When the reaction H2O* → OH* + H* on Al/Cu-terminated θ-CuAl2(101) is calculated with rev-vdW-DF2 (remark: not checked against measurements), the ΔEr (each adsorbed species calculated separately) is -0.88 eV.
When WOF₄* dissociation into WF₄* and O* on the Si-terminated (112) surface of tetragonal WSi₂ with 7.2 preadsorbed H atoms per nm² (surface cell area 1.24 nm²) is calculated with r²SCAN+rVV10//rev-vdW-DF2 (remark: the same calculation in rev-vdW-DF2 missed its lab check on clean surfaces' barriers; DFT didn't follow the whole path; it binds differently on the clean surface; the clean surface's value is doubtful), the transition-state energy relative to that on the clean surface, both referenced to the gas phase is -0.24 eV.
We ran HSE06 on Mn on Ce's site in ceria (CeO2) (Fm-3m) (remark: less sure for a partly filled d or f shell; r2SCAN misplaces the host's 4f levels; a charge may not be stable; the host's gap may be too narrow; this method missed its lab check) and found that its charge-state transition level (2+/3+) referenced to the VBM is 0.24 eV and its charge-state transition level (2+/3+) under the CBM is 3.39 eV.
We ran r²SCAN+rVV10 on a C atom (bonded to 3 H and Al; one of 3 alike) of intact adsorbed AlMe3 on hydroxylated anatase TiO2(001), with 4.7 terminal OH per nm² (coverage 0.78 per nm²) (remark: the real surface's full reconstruction is left out; at best metastable, as a reacted form is lower) and found that its min. C-H bond distance is 1.09 Å, its largest bonded C–H distance is 1.10 Å, its length of the C–Al bond is 1.99 Å and its height above the topmost non-hydrogen atom of the adsorbate-free surface is 1.9 Å.
When the etch step (*Si)(*SiH)2Si(CH3) + HCl(g) → (*Si)(*SiH)SiCl(CH3) + *SiH2 (HCl breaking the Si-Si chain bond) on Si(110), with one H on each top Si atom (1.25 nm² cell) is calculated with transition-state theory on HSE06-D3(BJ)//r²SCAN+rVV10 with a ωB97M-V cluster correction (remark: r2SCAN+rVV10 missed its lab check on barriers), the log10(r/s⁻¹) for barrier crossing per vacant site from the gas at 1 Torr and 25 °C is -27.3, the log10(r/s⁻¹) for barrier crossing per vacant site from the gas at 1 Torr and 250 °C is -14.5, the log10(r/s⁻¹) for barrier crossing per vacant site from the gas at 1 Torr and 600 °C is -7.5 and the log10 of the rate constant in s⁻¹ for reaction from the adsorbed state at 25 °C is -20.7.
When a substitutional Ge atom adjacent to a substitutional Be atom (Ge_C–Be_C) in carbon (C) (Fd3̄m, no. 227) (charge -1, spin 1/2, about C3v symmetry, nucleus: C with 3 C at 1.51 to 1.52 Å and 1 Ge at 1.80 Å, 1.8 Å from the atom with the most spin, mean of 3 alike) is calculated with r²SCAN on HSE06 geometries (remark: in a test radical the isotropic part was over 25% off the all-electron value), the isotropic ¹³C hyperfine coupling constant is 11.6 MHz and the b(¹³C) (where A∥ = a + 2b) is 3.07 MHz.
We ran LC-ωPBE-D3(BJ)/SMD//B3LYP-D4 with no outer waters on the aqueous equilibrium [Mo(H2O)6]³⁺ + SO4²⁻ ⇌ [Mo(SO4)(H2O)5]⁺ + H2O (ligand, in any protonation state: sulfate) (remark: the same calculation in ωB97M-V/SMD missed its lab check; the method's mean absolute error on like measurements is 10.4 log units) and found that its log10 of the association constant at 25 °C is 17.2.
When the recoil ejection of HfF4 from the surface of reconstructed bare monoclinic HfO₂(001) with 5.7 nm⁻² of O sites then each taken by 2 F (single trajectory, E_recoil = 11.91 eV, HfF₄ with its bridging ligands kicked collectively along the outward normal, 3 Hf–O + 3 F–Hf bonds to the surface, Hf depth 1.69 Å below the top atom, cell area 1.06 nm², 0 K) is calculated with r²SCAN molecular dynamics (remark: may be off, as the trajectory didn't conserve energy well), the net rise of the HfF₄ over the first 209.25 fs is 3.51 Å.